Computed values

Calculations on the calcium lanthanum silver silicide CaLaAg4Si4 [P4/mmm] with r2SCAN yield a R at λ = 450 nm of 45 %, a R at λ = 550 nm of 43 %, a R at λ = 633 nm of 47 % and a R at λ = 650 nm of 47 %. With r2SCAN, we obtain for the strontium germanide Sr3Ge5 [Fdd2] an ω_p of 1.07 eV, a square root of the mean-square Fermi velocity of 2.57 ×10⁵ m/s, a product of resistivity and mean free path of 122 ×10⁻¹⁶ Ω m², a minimum plasma frequency of 0.75 eV, a maximum plasma frequency of 1.21 eV and a best-axis ρλ of 98.5 ×10⁻¹⁶ Ω m².